Calculated properties

Calculations on BaHfSnTe5 [Pm] with r²SCAN yield a cell volume per atom of 36.9 Å³ per atom.
With r²SCAN+U, we obtain for Fe₃ScRh₂O₉ [No. 193] (remark: the magnetic order is undecided) a magnetization M of 0.33 μB per atom.
With r²SCAN+rVV10, we obtain for Zr₂PON [No. 51] a cell volume per atom of 14.4 Å³ per atom.
With r²SCAN+rVV10, we obtain for Bi₄O₂(SO₄)S₃ [No. 5] an E_form of -1.12 eV/atom.